First-principles data

When a Si atom (in ClH2Si; bonded to 2 H and Cl, and to O of the surface) of reacted SiH2Cl2 (split into ClH2Si (on O) and Cl (on Al)) on hydroxylated α-Al2O3(1-102) substrate with 4.1 × 10¹⁴ terminal and 4.1 × 10¹⁴ bridging OH groups per cm² (surface coverage 0.82 nm⁻²) is calculated with r2SCAN ΔSCF on r2SCAN+rVV10 geometries (remark: not checked against measurements; other products may be lower), the Si 2p3/2 binding energy shift with respect to Si bound to 2 H and 2 Cl atoms in gaseous SiH2Cl2 is -0.64 eV, the initial-state Si 2p3/2 binding-energy shift vs. Si bound to 2 H and 2 Cl in SiH2Cl2(g) is 0.25 eV and the Si 2p3/2 binding energy shift due to final-state effects (reference: Si attached to 2 H and 2 Cl in an isolated SiH2Cl2 molecule) is -0.89 eV.

When a Si atom (bonded to 4 F, and to O of the surface) of intact adsorbed SiF4 on clean anatase-TiO2(101) slab (surface coverage 0.86 nm⁻²) is calculated with HSE06 ΔSCF on r2SCAN+rVV10 geometries (remark: not checked against measurements; at best metastable, as a reacted form is lower), the Si 2p3/2 binding energy shift relative to Si bonded to 4 F in gas-phase SiF4 is -2.63 eV.